Computed values

RPBE predicts that Mo diffusion along the fcc Rh Σ3[11̄0](111) STGB (remark: the same calculation in r2SCAN missed its lab check) has an E_seg relative to the most stable bulk Rh site (negative = bound) of -0.05 eV.
RPBE predicts that Mg diffusion along the coincidence interface of Rh(111) with Si-terminated 3C-SiC(111) (matched at 4:3 surface cells, rotated by 30°, SiC strained by 0.7% and 0.7%) (remark: the same calculation in r2SCAN missed its lab check; an idealized interface) has an E_seg relative to the most stable bulk Rh site (negative = bound) of -0.28 eV.
RPBE gives diffusion of O along the coincidence interface between Rh(111) and N-terminated TiN(111) (matched at 16:13 surface cells, rotated by 13.9°, TiN strained by -0.4% and -0.4%) (remark: the same calculation in r2SCAN missed its lab check; an idealized interface; metastable, as the host can rebuild around the defect) an E_seg relative to the most stable bulk Rh site (negative = bound) of -1.31 eV.
r²SCAN gives B diffusion along the coincidence interface of Rh(111) with bcc Ta(110) (matched at 6:5 surface cells, rotated by 19.5°, Ta strained by -0.4% and -2.4%) (remark: this method missed its lab check; an idealized interface) an E_seg relative to the most stable bulk Rh site (negative = bound) of -0.25 eV.